Computed values

| Crystal | Symmetry | System | Functional | Remark | Result | measured |
|---|---|---|---|---|---|---|
| α-Al11La3 | - | (011) facet, terminated by Al over Al and La | r²SCAN | - | workfunction 3.94 eV | - |
| MgN2Zn2 | P-3m1 | (0001) facet, terminated by Zn over N, from the bulk band edges | r²SCAN | - | valence band maximum below the vacuum level 3.70 eV | - |
| CdNi4Yb | F-43m | (100) facet, terminated by half a plane of Yb over 2 Ni | r²SCAN | - | shift of the outer Yb atoms toward the vacuum, relative to the slab midplane -0.03 Å | - |
| Ag2AsO6V | P-1 | strontium-on-silver substitution (Sr_{Ag}), 2i site at (0.31, 0.6, 0.65), under the growth conditions most favorable for the defect | r2SCAN with HSE06 band edges | further charges may be stable | formation energy ΔEf with the Fermi level at the center of the bandgap 0.90 eV | - |
| N-Nb2O5 | C2/m | (20-1) facet, terminated by O (out of NbO) over Nb (out of NbO2), 2 O (out of NbO2), Nb (out of NbO) and 2 O, from the bulk band edges | r²SCAN | - | EA 4.16 eV | Nb2O5 (phase not stated): electron affinity = 4.33 eV |
| 2H-Se2W | - | hydrogen–vacancy defect pair (H_{i}–V_{Se}) | HSE06 | - | (0/+1) CTL above the VBM 0.41 eV; (0/+1) CTL below the CBM 1.04 eV; (-1/0) CTL above the VBM 1.03 eV; (-1/0) CTL below the CBM 0.42 eV | - |
| Au2F8Zn | P2_1/c | zinc-on-gold antisite defect (ZnAu) | HSE06 | further charges may be stable | (-1/0) CTL above the VBM 1.49 eV; (-1/0) CTL below the CBM 2.43 eV | - |
| AsBi2Ca6P | P2_1/c | calcium vacancy (VCa), crystallographic site 4e, x/a = 0.36, y/b = 0.2, z/c = 0.05 | r2SCAN+rVV10 with HSE06 band edges | - | E_ZPL (electron capture, initial charge -1) 0.85 eV; reorganisation energy λ for electron capture by a centre of charge -1 0.36 eV; average phonon energy for electron capture in charge state -1 18 meV; lower-bound estimate of the Huang–Rhys parameter S for electron trapping in charge state -1 19.7; classical barrier height Eb for radiationless electron capture at defect charge -1 0.17 eV; emission maximum assuming radiative electron capture by a center of charge -1 0.49 eV | - |
| AgInS2 | R-3m | (10-11) facet, terminated by half a plane of Ag over S | r²SCAN | - | surface energy 0.38 J m-2 | - |
| GeIr2Mg2 | Immm | (101) facet, terminated by Ge over Mg and, on the other side, terminated by Mg over 2 Ir | r²SCAN | - | γ_avg 1.49 J m-2; tensile surface stress averaged over both faces and all in-plane directions 1.5 N/m | - |
| Sc0.875Mo0.125N | Fm-3m | random alloy | r²SCAN | - | average first-neighbour Sc–N interatomic distance 2.23 Å; average first-neighbour Mo–N interatomic distance 2.22 Å | - |
| Cl2H6MgN2 | C2/m | oxygen-on-nitrogen substitution (ON) | HSE06 | The perfect crystal gains by a distortion that a defect or a carrier set off in another calculation, so it is probably unstable at 0 K, and these numbers are for the undistorted form | (-1/+1) CTL above the VBM 3.67 eV; (-1/+1) CTL below the CBM 2.71 eV | - |
| C2F6O6S2Zn | R-3 | - | HSE06 | - | calculated band gap energy Eg of the free-standing monolayer 8.13 eV | - |
| TeZn | - | nitrogen–aluminum defect pair (NTe–AlZn) | r²SCAN | at or just beyond a band edge in HSE06 | (-1/0) CTL above the VBM 1.86 eV | - |
| anatase O2Ti | I4_1/amd | vacancy–fluorine defect pair (VTi–FO) | r²SCAN | the host may rearrange around F_O–v_Ti(+1); the host may rearrange around F_O–v_Ti(0) | metastable (0/+1) CTL above the VBM 1.30 eV | - |
| beta-Ga2O3 | C2/m | vacancy–titanium defect pair (VGa–TiGa) | HSE06 | another spin is within 0.1 eV | net magnetic moment of the defect with charge +1 1 μB | - |
| S3V2 | P-1 | (11-1) facet, terminated by 3 S over 4 V | r²SCAN | - | shift of the outer S atoms toward the vacuum, relative to the slab midplane 0.04 Å | - |
| ilmenite-type CuO3V | R-3 | oxygen self-interstitial (O_{i}), optimal growth conditions for forming the defect | r2SCAN with HSE06 band edges | - | formation energy ΔEf with the Fermi level at the center of the bandgap 3.42 eV | - |
| Cu2Cd0.75Zn0.25GeSe4 | I-42m | configurationally random alloy | HSE06 | - | calculated energy gap including spin-orbit interaction 0.80 eV; calculated bowing constant of the band gap -0.04 eV | - |
| La3InO6 | Cmc21 | O vacancy, site 8b at 0.16 0.01 0.27, in the growth that favours it most | r2SCAN with HSE06 band edges | further charges may be stable | formation energy ΔEf with the Fermi level at the center of the bandgap 0.01 eV | - |
| AlAsO4 | P3121 | Si on As's site, in the growth that favours it most | r2SCAN with HSE06 band edges | further charges may be stable | formation energy ΔEf with the Fermi level at the center of the bandgap 1.27 eV | - |
| Ba2O13Zr6 | C2/m | (100) facet, terminated by half a plane of O over Ba | r²SCAN | - | azimuthally averaged tensile surface stress 1.4 N/m | - |
| FeRbS2 | Immm | (010) facet, terminated by S over Rb2Fe2S2, from the bulk band edges | HSE06 | - | EA 3.31 eV | - |
| Cd5S4Te | I-4m2 | nitrogen-on-tellurium substitution (NTe) | r2SCAN+rVV10 with HSE06 band edges | further charges may be stable | (-1/0) CTL above the VBM 0.26 eV; (-1/0) CTL below the CBM 1.12 eV | - |
| CuLa3Se7Sn | P6_3 | (10-10) facet, terminated by half a plane of Cu over Se, from the bulk band edges | r2SCAN+rVV10 | - | EA 3.82 eV | - |
| AsCaO5Sc | C2/c | (11-2) facet, terminated by O over O and O | r²SCAN | - | shift of the outer O atoms toward the vacuum, relative to the slab midplane -0.50 Å | - |
| AsAuBaSr | F-43m | (111) facet, terminated by half a plane of Au over Sr, from the bulk band edges | HSE06 | - | valence band maximum below the vacuum level 3.37 eV | - |
| Ba2O5W | Pnma | barium vacancy (VBa), on the 4c site with fractional coordinates (0.02, 0.25, 0.21) | r2SCAN with HSE06 band edges | further charges may be stable | (0/+2) CTL above the VBM 0.92 eV; (0/+2) CTL below the CBM 3.33 eV; (-2/0) CTL above the VBM 1.06 eV; (-2/0) CTL below the CBM 3.19 eV | - |
| Ag2BGaS4 | I-4 | sulfur-on-boron antisite defect (SB) | r2SCAN with HSE06 band edges | - | unpaired-electron count n_unp at a net charge of +1 0.00; unpaired-electron count n_unp at a net charge of 0 1; unpaired-electron count n_unp at a net charge of -1 0.00; unpaired-electron count n_unp at a net charge of -2 1; unpaired-electron count n_unp at a net charge of -3 0.00 | - |
| zinc-blende SiGe | F-43m | B on Si's site next to Sn on Ge's site, an ordered alloy | r²SCAN | B_Si–Sn_Ge(-1) can rearrange into a lower defect | ΔE relative to the closest pair (lowest found, q = -1, d = 4.6 Å) 0.17 eV | - |
| RbI3 | Pnma | Rb vacancy | r2SCAN+rVV10 with HSE06 band edges | - | unpaired-electron count n_unp at a net charge of +1 0.00; unpaired-electron count n_unp at a net charge of 0 1; unpaired-electron count n_unp at a net charge of -1 0.00 | - |
| Cu | - | diffusion of the Au_{Cu}-V_{Cu} complex | r²SCAN | - | ΔEm for 3D migration 0.80 eV; energy of the highest saddle point for an impurity jump 0.80 eV; Q (diffusion) 1.80 eV; vacancy formation energy 1.18 eV; vacancy–solute binding energy (positive values indicate attraction) 0.18 eV | Cu (Fm-3m): activation energy of diffusion = 192 kJ/mol (for Au) |